DFT results

| Compound | Case | Theory | Remark | E_vac − E_CBM [eV] |
|---|---|---|---|---|
| CaH4ZnO4 | two-dimensional structure, ε_biax = +1% in plane | WC | - | 1.46 |
| tungsten diselenide | two-dimensional structure | HSEsol | - | 3.53 |
| platinum diselenide | two-dimensional structure, ε_biax = +1% in plane | r2SCAN | - | 4.52 |
| Hf2TiSe6 | two-dimensional structure, +2% uniaxial strain along the shortest lattice vector, other dimensions fixed | PBEsol | - | 5.33 |
| Bi3GaSe3Te3 | two-dimensional structure, lattice fixed to that of Bi3SbSe3Te3 | HSE06 | - | 4.77 |
| HfSn2S5Se | two-dimensional structure, ε_biax = +2.4% in plane | PBE | - | 5.62 |
| sodium hexachloroniobate | two-dimensional structure, ε_biax = -3% in plane | HSE06@PBE | - | 4.59 |
| InGaSe2 | sheet | HSE03 | doubtful | 3.86 |
| boron arsenide | two-dimensional structure | RPBE | - | 4.06 |
| ordered In0.75Ga0.25S | two-dimensional structure, ε_biax = +1% in plane | r2SCAN | doubtful | 4.39 |
| GeBi2Se2Te2 | two-dimensional structure | rev-vdW-DF2 | - | 5.10 |
| zirconium disulfide | two-dimensional structure, -0.75% uniaxial strain along the shortest lattice vector | SCAN | - | 5.30 |
| Sn3Se5S | two-dimensional structure | r2SCAN+rVV10 | doubtful | 5.17 |
| bismuth selenide | two-dimensional structure, ε_biax = +2% in plane | HSE06 | - | 5.27 |
| GeBi2S2Te2 | two-dimensional structure, uniaxially strained in-plane by +0.8%, normal to a shortest lattice vector | HSE06 | doubtful | 4.70 |
| MoSeTe | two-dimensional structure | r2SCAN | doubtful | 3.40 |